At the MACE-MPA-0 (machine-learned potential) level, AsNbS4 (space group I-4) shows a volume of 30 Å³/atom.